[r2SCAN+U] Fe4B6O13 (P1, no. 1): mean atomic volume = 10.5 Å³ per atom